{"compound": "m-hafnium(IV) oxide", "system": "O vacancy, 4-fold Hf-coordinated O site, mean distance 2.20 Å, total magnetic moment 1 μB for q = +1 and 0 μB for q = 0, metastable configuration for q = +1", "method": "HSE06", "remark": "such barriers missed their lab check, and real ones can be far lower", "classical barrier for electron capture at charge state +1 (configuration-coordinate diagram) [eV]": 0.29, "electron capture barrier from Marcus theory (initial charge state +1) [eV]": 0.27}